Simulation summary

SCAN+rVV10 run on In7GaSe4S4 (P3m1), pressure: 1 GPa finished: computed energy gap = 0.89 eV